Computed values

At the DFT (r2SCAN) level, Rb3Ag3Bi2 [P-6m2] shows a formation energy per atom of 0.06 eV per atom.

According to PET-OMat-S (machine-learned potential), TiTaGeSi3 [C2] has a V/N of 14.9 Å3/atom.

At the DFT-PBEsol level, ordered BaSe0.5S0.5 [P4/mmm] shows a lowest q = 0 optical phonon frequency ν_opt (minus sign if imaginary) of 56.63 cm-1.

At the SevenNet-l3i5 (machine-learned potential) level, VSe (vanadium(II) selenide) [Cmcm] (+1.5% shear strain between [010] and [001]) (remark: doubtful: it relaxed to a cell whose proportions differ from the given one's by over 8%) shows an energy relative to the unstrained structure of 0.793 meV atom⁻¹ and a stress in shear of 0.949 GPa.

According to DFT-PBEsol, ordered Ga0.5Al0.5Sb [P3m1] has a CBM effective mass of 0.04 m₀.

According to SevenNet-l3i5 (machine-learned potential), NiIn4 [I4/mmm] (remark: without LO-TO splitting) has a highest-frequency Γ mode without LO–TO splitting of 127 cm-1.

At the DFT-PBEsol level, CoAgCu [P3m1] (-1.5% biaxial strain in the (0001) plane) shows a D(E) averaged from about 0.4 eV below to about 0.4 eV above EF of 0.815 states/eV per atom, a largest local magnetic moment (spin contribution) of 1.731 Bohr magnetons and an energy relative to the unstrained structure of 7.633 meV atom⁻¹.

At the GLLB-SC level, a freestanding sheet of SnS (stannous sulfide) shows a computed minimum vertical band gap of 2.414 eV.